Computed values

| Formula | Space group | Functional | Largest shear thickness coupling k2 [%] | Largest clamped film e31f [C/m²] | Largest harvesting figure [GPa] |
|---|---|---|---|---|---|
| NiIn2GeO6 | R3 | r2SCAN+U and HSE06 | 3.0 | 0.43 | 1.8 |
| Cd4TeSe3 | Pmm2 | r2SCAN+rVV10 and r2SCAN | 1.7 | 0.20 | 0.4 |
| PN2H (phospham) | P212121 | r²SCAN | 1.2 | 0.42 | 2.7 |
| CuZrTiO5 | P212121 | r2SCAN and HSE06 | 0.1 | 0.22 | 0.23 |
| Ag2In2SiS6 | Cc | r²SCAN | 2.7 | 0.23 | 0.6 |
| Zn2SnSiAs4 | I-42m | r²SCAN | 0.1 | 0.10 | 0.1 |
| AuF4 | Fdd2 | r2SCAN and HSE06 | 0.4 | 0.09 | 0.19 |
| Mg2AlTaN4 | Pmn21 | r²SCAN | 15.3 | 1.48 | 20.1 |